Calculated properties

triclinic Li6CuB4O10 [P1, #1], neutral Va_{O} defect (site 9 of 10), 42-atom cell | DFT-r2SCAN (remark: doubtful: the moment doesn't fit the electron count, so bands are partly filled on this k-mesh) | net μ_spin per cell 0.840 Bohr magnetons | highest spin moment of any atom 0.328 Bohr magnetons
tetragonal Fe3O4 [I4_1/amd, #141], As_{O} defect, 1 in 16 | HISS (remark: doubtful: the run may have ended in a false, metastable or unconverged electronic or spin state) | net μ_spin per cell 52.33 Bohr magnetons